First-principles data

LAK on r2SCAN geometries gives a Ga atom (bonded to 4 O; 3.22 Å from the defect) at an O vacancy holding one H (charge -1; as H on metal; the missing O was bonded to 2 In, 1 Ga and 1 Zn; nearest metals In at 2.1 Å, Ga at 2.1 Å, Zn at 2.2 Å, In at 2.3 Å and Zn at 3.3 Å) in a-InGaZnO4 (remark: such values missed their lab check; a learned potential made the glass; it may ionize in a larger cell; metals trap two of the electrons, and in HSE06 such forms are almost never as stable as charge +1) a ⁷¹Ga NMR quadrupolar coupling parameter C_Q of -20.2 MHz. optB88-vdW on rev-vdW-DF2 geometries predicts that an ordered monolayer of the thiol C8H18S (R-SH → RS* + ½ H2, R = octyl) on clean platinum (111) surface (areal density 4.28 nm⁻², 2-molecule supercell) (remark: not checked against measurements; noisy by about 0.05 eV) has a surface work function prior to functionalisation of 5.99 eV. PBEsol on HSE06 geometries gives a Ge monovacancy in quartz-type GeO2 (charge -3, spin 1/2, about C1 symmetry, nucleus: Ge with 4 O at 1.73 to 1.74 Å, 4.46 Å from the atom with the most spin) (remark: this charge is never the stable one; another electronic state than HSE06's; the isotropic part lacks core polarization) a ⁷³Ge Fermi contact hyperfine interaction of 0.63 MHz and a b(⁷³Ge) (hyperfine tensor with A∥ = a + 2b) of -0.14 MHz. scalar-relativistic r2SCAN gives an isolated Ru⁰–Os⁰ atom pair (lowest-energy electronic state found) a highest occupied molecular orbital (HOMO) energy at r = 0.4 Å of -4.42 eV, a highest occupied molecular orbital (HOMO) energy at r = 0.45 Å of -3.77 eV, a highest occupied molecular orbital (HOMO) energy at r = 0.5 Å of -3.23 eV, a highest occupied molecular orbital (HOMO) energy at r = 0.6 Å of -3.88 eV, a highest occupied molecular orbital (HOMO) energy at r = 0.7 Å of -4.47 eV and a highest occupied molecular orbital (HOMO) energy at r = 0.8 Å of -4.22 eV. r2SCAN+rVV10 gives Sr-substituted m-phase HfO2 (P21/c) with a Sr cation fraction of 3.12% and a compensating O-vacancy fraction of 1.56% (epitaxially strained to the (001) plane of the polar phase at +2% biaxial strain, in its own lowest-energy orientation, single Hf31SrO63 SQS) (remark: not checked against measurements) a shortest edge length of the pseudo-cubic unit cell of 5.123 Å, an intermediate-length cell edge in the pseudocubic setting of 5.128 Å and a longest pseudocubic lattice constant of 5.348 Å. LC-ωPBE-D3(BJ)/SMD//B3LYP-D4 predicts that the aqueous-phase Ge-H cleavage reaction between HF and the Ge(GeH3)2(SiH3)-H cluster representing SiGe (direct reaction in 1 M etchant without forming an adduct, 3 extra explicit solvent waters) (remark: this method missed its lab check) has a reactant-complex free energy at 25 °C, referenced to the free reactants of 26.5 kJ mol⁻¹, a ΔG‡ vs. separated reactants (Ge–F formation, Ge–H cleavage, H transfer, 25 °C) of 149.3 kJ mol⁻¹ and a Gibbs free energy of the product complex relative to the separated reactants at 25 °C of 29.1 kJ mol⁻¹. DD-PBE0 on HSE06 geometries predicts that a Ti monovacancy in rutile O2Ti (charge -3, spin 1/2, about C1 symmetry, nucleus: Ti with 6 O at 1.87 to 2.03 Å, 1.99 Å from the atom with the most spin) (remark: this charge is never the stable one) has an isotropic hyperfine parameter a for ⁴⁷Ti of 3.23 MHz, a ⁴⁷Ti anisotropic hyperfine coupling b (A∥ = a + 2b) of -0.18 MHz, a CQ(⁴⁷Ti) of 19.4 MHz and a ∫(ρ↑ − ρ↓) dV over the atom's Voronoi cell of -0.032 electrons. r2SCAN+rVV10 predicts that a free-standing (100) film of 6 cation layers cut from body-centred tetragonal (P42/mnm) GaN (Miller indices referred to a 5.5 × 5.5 × 3.2 Å cell, 2×1 surface cell, 2 H2O adsorbed per 35 Å² cell on each surface) (remark: the same calculation in HSE06 missed its lab check; sensitive to the arrangement of H; the k-mesh can miss a band edge) has an ionisation energy I from bulk Ev (mean of top and bottom faces) of 4.63 eV. r2SCAN+rVV10 gives the reaction [C2H3O2]* + Ru(C6H6)(chd) → [C2H3O2]Ru(C6H6)* + chd (Ru(C6H6)(chd) = (benzene)(1,3-cyclohexadiene)ruthenium) at a full inhibitor layer of acetic acid (bound by AcOH → C2H3O2* + ½ H2; 5.6 per nm²) on bare TiN(100) (1.78 nm² cell) (remark: not checked against measurements; a spectator ligand has slipped on or left its metal) a reaction energy to the adsorbed products, relative to the separated reactants of 2.84 eV and a ΔEr for non-interacting reactants going to non-interacting products of 3.38 eV. r2SCAN with spin–orbit coupling + Boltzmann transport with a constant relaxation time gives KCu2Se2 in I4/mmm (r2SCAN structure) (remark: the same calculation in r2SCAN missed its lab check on Hall coefficients for a constant mean free path; so anisotropic that a polycrystal's value can lie far from the mean) a weak-field ordinary Hall coefficient at 295 K with the magnetic field along the a axis of 3.92 ×10⁻¹⁰ m³/C, a 295 K low-field ordinary Hall coefficient (B along c, electrons negative, holes positive) of 2.89 ×10⁻¹⁰ m³/C and an orientationally averaged weak-field ordinary Hall coefficient at 295 K of 3.58 ×10⁻¹⁰ m³/C. r2SCAN gives Cl substituting for Si at the (110) twin boundary in MnP-type NiSi (one solute atom per 0.68 nm²) (remark: not checked against measurements; the fracture surfaces are metastable) a free-surface minus interface segregation energy per solute atom (Rice-Wang, negative = embrittling), with the most stable site on either fracture surface of -3.75 eV, a work of separation with solute minus that without, per area (solute at the most stable site of either fracture surface) of -0.88 J/m^2 and a segregation energy at the free surface for the solute in its preferred site on either fracture surface, zero at a substitutional site in bulk NiSi (negative = segregates) of -4.23 eV. r2SCAN gives N on Si's site next to a vacancy of Si in diamond cubic Si in Fd-3m (charge 0, Cs symmetry, atom: the defect's N, with 3 Si as neighbours) an on-site IFC along the stiffest principal axis (rest of the lattice fixed) of 19.2 eV/Å², an on-site IFC (intermediate axis, other atoms fixed) of 19.0 eV/Å² and a lowest eigenvalue of the single-atom Hessian (all other atoms frozen) of 5.97 eV/Å². RPBE//rev-vdW-DF2 gives the Si-terminated C49-TiSi2(021) slab (cell edges a < c < b) with adsorbed SiI4 (remark: the same calculation in rev-vdW-DF2 missed its lab check; some starts fell apart, so it may be short-lived) an adsorption energy, with more negative values meaning stronger binding of 0.29 eV and a ΔE_form with HI, SiH4 and H2 gases as the energy reference of -2.03 eV. PBEsol gives a single ruthenium adatom at an A-type step, with its square microfacet, on Cu(111) (remark: the same calculation in r2SCAN+rVV10 missed its lab check on barriers; the adatom is metastable, as it's lower once it enters or rearranges the surface) a diffusion barrier for hops on the terrace above the step of 0.076 eV, a ledge diffusion barrier, hopping at the foot of the step of 0.472 eV, a descent saddle-point energy for the hop mechanism, relative to the upper-edge adsorption site of 1.035 eV, an EES (hopping), descent saddle relative to terrace saddle of 0.913 eV, an activation energy for step descent via the exchange mechanism, starting at the upper edge of 0.043 eV and a ΔEES for the exchange mechanism, ETS(descent) − ETS(terrace) of -0.079 eV. r2SCAN+rVV10 gives epitaxial W strained to the in-plane lattice of Pt(111) a minor principal misfit strain against its own bcc (110) (+ tensile, − compressive) of -12.2 %, a higher principal in-plane strain of the film from lattice mismatch, relative to its own bcc (110) (tensile > 0) of 7.5 % and a biaxial misfit strain relative to fcc (111) at equal atomic volume (tensile positive) of -1.4 %. HISS predicts that a complex of added fluorine and a trivalent silicon center (back-bonded to three C) near the interface in SiO2-covered 4H-SiC(1-100) (interface 1, 0.3 Å inside the 4H-SiC) (remark: one site in one model; the site was built around H, so may be tight; a lower structure may be missing; not checked against measurements) has a passivation reaction energy referenced to F2 molecules, with the Fermi level at midgap of 4H-SiC (negative = exothermic) of -5.83 eV and a passivation reaction energy (negative if exothermic) from HF, releasing 1/2 H2 (Fermi level at mid-gap of 4H-SiC) of -2.79 eV. ωB97M-V//r2SCAN+rVV10 predicts that ReO3Me adsorbed on α-cristobalite SiO2(101) with 4.9 single silanols per nm² (not dissociated, surface concentration 0.61E14 cm-2) (remark: the same calculation in r2SCAN+rVV10 missed its lab check) has an Ead (negative values indicate attraction to the surface) of -0.66 eV. r2SCAN on r2SCAN+rVV10 geometries gives a surface Mo atom (bonded to 2 O and 10 Mo, and to F of the adsorbate; 1.1 Å below the adsorbate-free surface's top heavy atom) beside reacted SiF4 (split into F3Si (on O) and F (on Mo)) on p(2×1)-O/Mo(110) (0.5 ML, threefold hollow) (surface coverage 0.89 nm⁻²) (remark: other products may be lower) a ground-state partial charge on Mo from Bader analysis of 0.77 e and an atoms-in-molecules (AIM) charge on Mo with the core vacancy present and its charge counted of 0.31 e. rev-vdW-DF2//r2SCAN+rVV10 predicts that the etch step *ReCl4 + *Cl → ReCl5(g) (the Re is an adatom, and takes Cl from the terrace) on Re(0001) with 3.8 Cl per nm² on its terrace (1.05 nm² cell) (remark: not checked against measurements; a higher saddle may lie on the way; the open-shell product is less sure) has an overall energy barrier, desorption included (largest energy rise from any state to any later state) of 5.52 eV. binary-encounter-Bethe (BEB) theory on Hartree-Fock orbitals with an ωB97M-V threshold predicts that gaseous SnF4(NHMe2) (name: (dimethylamine)tetrafluorotin) (remark: not checked against measurements) has a total EI cross section (100 eV) of 13.2 Å², a total EI cross section (200 eV) of 11.7 Å², a total EI cross section (500 eV) of 7.43 Å² and a total EI cross section (1000 eV) of 4.66 Å². RPBE ΔSCF on r2SCAN+rVV10 geometries predicts that a C atom (in C9H15Pt; bonded to H, 2 C and Pt, and to Ru of the surface; C-C 1.46 to 1.48 Å, C-Pt 2.41 Å, C-surface Ru 2.32 Å; one of 2 alike) of the adsorbed product of the step Pt(MeCp)Me3 → C9H15Pt* + H* (Pt(MeCp)Me3 dissociates at a C-H bond of the ring's methyl) on bare Ru(0001) (coverage 0.99 per nm²) (remark: its lab check passed, but had no case like this; the product may have lower forms) has a C 1s BE (vs. EF, one-point calibration to experiment) of 285.00 eV. r2SCAN+rVV10 gives the reaction SiCl2(g) + H* → SiHCl2* (insertion in a surface bond) at a surface Si atom on H-passivated 4H-SiC(11-20) (surface cell area 1.07 nm²) a TS distance between the two Si atoms that become bonded of 2.43 Å, a R(Si-H) in the transition-state geometry, new bond of 1.63 Å, a d(Si–H) at the TS (bond cleaved) of 1.85 Å and a lower bound on ν‡ (imaginary mode, absolute value) of 308 cm-1. HISS predicts that N vacancy in the vicinity of the a-Si3N4/a-Al2O3 interface (0.3 Å into the amorphous Si3N4 from interface 1, total charge +2, reaction: H in the N vacancy → the vacancy + H on a nearby anion) (remark: one path at one site in one model; not checked against measurements) has a forward reaction barrier of 1.40 eV, an Ea,rev of 3.04 eV and a ΔE_rxn of -1.64 eV. HSE06-D3//r2SCAN+rVV10 predicts that acetone adsorbed on bare α-Al2O3(0001) (not dissociated, surface concentration 0.73E14 cm-2) has an Ead (negative values indicate attraction to the surface) of -1.77 eV.